* Ag5NiBr8 (Immm): r2SCAN+U+rVV10 enthalpy of formation -0.46 eV/atom
* Rh2TaIn (P4/mmm): DFT-r2SCAN enthalpy of formation -0.54 eV/atom
* Sr6PdAu3 (P2_1/m): DFT-r2SCAN enthalpy of formation -0.60 eV/atom
* CeNb6Cl18 (R-3): r2SCAN+U enthalpy of formation -1.74 eV/atom
* Mg2AuGa (P4/mmm): DFT-r2SCAN enthalpy of formation -0.37 eV/atom
* Cs2Cu2MnCl6 (C2/m): r2SCAN+U+rVV10 enthalpy of formation -1.51 eV/atom
* Tl2UTe3O12 (R-3m): DFT-r2SCAN enthalpy of formation -1.50 eV/atom
* C8H12Ag2N4O6S (C2/c): r2SCAN+rVV10 enthalpy of formation -0.39 eV/atom
* NaCo2(SO3)2(OH)·H2O (P-1): r2SCAN+U+rVV10 enthalpy of formation -1.38 eV/atom
* Na3Y2RhO6 (C2/m): DFT-r2SCAN enthalpy of formation -2.44 eV/atom
* Pd3Au12In (P4/mmm): DFT-r2SCAN enthalpy of formation -0.10 eV/atom
* C24H30Cl4N4O2 (P-1): r2SCAN+rVV10 enthalpy of formation -0.24 eV/atom
* LaCu3 (Pmmn): DFT-r2SCAN enthalpy of formation -0.12 eV/atom
* Y4CSe3 (I4/mmm): DFT-r2SCAN enthalpy of formation -1.65 eV/atom
* RbGdZnTe3 (Cmcm): r2SCAN+rVV10 enthalpy of formation -1.27 eV/atom
* Y4BTe3 (Cmmm): r2SCAN+rVV10 enthalpy of formation -1.31 eV/atom
* CrIrSe4 (P2_1/c): DFT-r2SCAN enthalpy of formation -0.44 eV/atom
* La2Ni3AuSn4 (P-4m2): DFT-r2SCAN enthalpy of formation -0.60 eV/atom
* TlCuZrTe2Se (Cmcm): r2SCAN+rVV10 enthalpy of formation -0.80 eV/atom
* C11H8N3NiS4 (P-1): r2SCAN+rVV10 enthalpy of formation 0.07 eV/atom
* LiCe3Pa3S8 (R-3m): DFT-r2SCAN enthalpy of formation -2.01 eV/atom
* Cs3PdAu2Br9 (P-3m1): r2SCAN+rVV10 enthalpy of formation -1.04 eV/atom
* ScZr2Cu4Si4 (Immm): DFT-r2SCAN enthalpy of formation -0.62 eV/atom
* PuCBr (C2/m): r2SCAN+rVV10 enthalpy of formation -1.11 eV/atom
* Sr2Ag (C2/m): DFT-r2SCAN enthalpy of formation -0.17 eV/atom
* Ti2Co3Ga (P-3m1): DFT-r2SCAN enthalpy of formation -0.47 eV/atom
* Ba3GaBi (C2/m): r2SCAN+rVV10 enthalpy of formation -0.73 eV/atom
* BaSrIn2Sn2 (P6_3/mmc): DFT-r2SCAN enthalpy of formation -0.65 eV/atom
* Y3ZnGa (Cmcm): DFT-r2SCAN enthalpy of formation -0.43 eV/atom
* V6RhAu (Pm-3): DFT-r2SCAN enthalpy of formation -0.22 eV/atom
* CsLiTiO3 (Cmcm): DFT-r2SCAN enthalpy of formation -2.71 eV/atom
* Ba2InAsO (P2_1/m): r2SCAN+rVV10 enthalpy of formation -1.67 eV/atom